First-principles data

Ca2ScPd3As4 [P-4m2], zirconium substitutional on scandium, on 1 of 4 sublattice sites
functional: BEEF-vdW
density of states within about 0.4 eV of the Fermi level: 0.360 states/eV per atom

Sn3CuO4, two-dimensional (2D) nanosheet
functional: DFT-LDA
remark: doubtful
work function: 5.0 eV

Ta5W2CN6 [P3m1], oxygen substitutional on nitrogen (site 3 of 6), 16.7% O substitution
functional: BLYP
density of states within about 0.4 eV of the Fermi level: 0.326 states/eV per atom

UPb2TeO8 [P21/c], (001) surface, 7.9 Å film
functional: r2SCAN+rVV10
surface energy: 0.8 J/m²

matlockite-type calcium hydride chloride, sodium substitutional on calcium, on 1 of 8 sublattice sites
functional: GGA-PBEsol
net spin moment of the cell: 0.989 μB
largest spin moment on one atom: 0.108 μB

Hf4MoGe3 [C2/c], silicon substitutional on germanium (next to 2 Ge and 8 Hf), on 1 of 12 sublattice sites
functional: r²SCAN
density of states within about 0.4 eV of the Fermi level: 0.488 states/eV per atom

Rh4GaAl3 [P4/mmm], Au substituting for Rh, 1 in 16
functional: DFT-LDA
density of states within about 0.4 eV of the Fermi level: 0.458 states/eV per atom

BaCuO4 [P-1]
functional: GGA-PBEsol
elastic Debye temperature: 265.5 K

YCrPt6 [P4/mmm], gold substitutional on platinum (next to 8 Pt and 4 Y), on 1 of 24 sublattice sites
functional: HSE
remark: doubtful: the cells may be in different spin or electronic states, so their differences needn't come from the stated change
substitution energy: -0.2 eV

Ru7Co5 [P3m1]
functional: WC
remark: not the ground state
density of states within about 0.4 eV of the Fermi level: 1.101 states/eV per atom
spin polarisation near the Fermi level: -10.83 %
largest spin moment on one atom: 1.479 μB

Ni2Ge [P63/mmc], Be substituting for Ni (14-fold site), 1 in 24
functional: DFT-LDA
remark: doubtful: it includes the strain energy of another functional's geometry
substitution energy: 0.2 eV

Ta2Pd(0 0 1) surface [P4/nmm], 9.3 Å thin film
functional: r²SCAN
mean distance to the nearest neighbour: 2.750 Å
distance between the film's outermost nuclei: 7.516 Å
shortest distance between two atoms: 2.724 Å

Mo4Mn5CrFe2 [C2/m]
functional: r²SCAN
mean distance from Cr to its 6 nearest neighbours: 2.333 Å
mean distance from Mn to its 6 nearest neighbours: 2.336 Å

Ca4InSb [P4/mmm], (101) surface, 8.6 Å film
functional: HSE
remark: doubtful: this k-mesh is coarse for a metal
ionization potential: 2.6 eV

Nb4Rh [R-3m], neutral carbon in an interstitial position, 35-atom supercell, Nb-rich conditions
functional: HSE
remark: doubtful: it includes the strain energy of another functional's geometry
defect formation energy: -0.2 eV

La2RuNi3Si4 [P-4m2]
functional: MACE-MPA-0 (machine-learned potential)
shear modulus (Hill average): 51.95 GPa
Young's modulus (Hill average): 133.7 GPa
elastic constant C11: 182.6 GPa
elastic constant C12: 55.10 GPa
elastic constant C13: 79.41 GPa
elastic constant C33: 148.0 GPa

delta-AuSn [P63/mmc], Cr substituting for Au, 1 in 16
functional: HSE
spin polarisation near the Fermi level: -5.06 %
largest spin moment on one atom: 4.001 μB

Mg6Si2SO [C2/m]
functional: r²SCAN
remark: doubtful: the cell and its end members may not have kept one structure
energy of mixing from Mg3SiO and Mg3SiS in the Imma structure: 51.37 meV/atom

HfTi4MoN6(1 0 0) surface [C2/m], 13.6 Å thin film
functional: GGA-PBEsol
work function: 3.5 eV

zinc(II) oxalate [P2_1/c], cadmium substitutional on zinc, on 1 of 4 sublattice sites
functional: DFT-LDA
remark: doubtful: it includes the strain energy of another functional's geometry
substitution energy: 1.0 eV

V2MoSi [P42/mmc]
functional: optB88-vdW
remark: doubtful: it includes the strain energy of another functional's geometry
energy of formation: -0.4 eV per atom

Be2Cd2Zn3S7 [Cm]
functional: HSE
calculated widest gap near the Fermi level: 3.221 eV
calculated gap between filled and empty levels: 3.221 eV

magnesium diiodide [P3m1], two-dimensional (2D) nanosheet, 2L
functional: r2SCAN+D3(BJ)+SOC
cleavage energy: 0.2 J/m²

YSc3Rh4Te4 [P-43m]
functional: mBEEF
hole mass (harmonic mean over directions): 0.184 m_e
energy of mixing from ScRhTe and YRhTe in the F-43m structure: 10.35 meV/atom